Computed values

At the r2SCAN with independent particles and HSE06's gap level, SeTe4Zn5 (P3m1, no. 156) shows a spread of the onset of absorption between polarisations of 0.80 eV, an electronic permittivity by independent particles of 7.09, a limiting solar efficiency of a film 500 nm thick of 17.1 % and an absorption coefficient at 589 nm of 1.14 per μm.
According to r2SCAN with independent particles and HSE06's gap, Sr2LaNbN4 (P-421c) has a spread of the onset of absorption between polarisations of 0.06 eV, an electronic permittivity by independent particles of 6.45, a limiting solar efficiency of a film 500 nm thick of 6.7 % and an absorption coefficient at 589 nm of 0.00 per μm.
According to r2SCAN+rVV10 with independent particles and HSE06's gap, Br6H8Mg2O8Zn3 (P-1, no. 2) has a spread of the onset of absorption between polarisations of 3.07 eV, an electronic permittivity by independent particles of 4.87, a limiting solar efficiency of a film 500 nm thick of 13.1 % and an absorption coefficient at 589 nm of 0.00 per μm.
At the r2SCAN+U with independent particles and r2SCAN+U's gap level, O4TiV2 (Pnma, no. 62) shows a spread of the onset of absorption between polarisations of 0.10 eV, an electronic permittivity by independent particles of 6.17, an absorption coefficient at 589 nm of 16.66 per μm and a limiting solar efficiency of a film 30 nm thick of 13.2 %.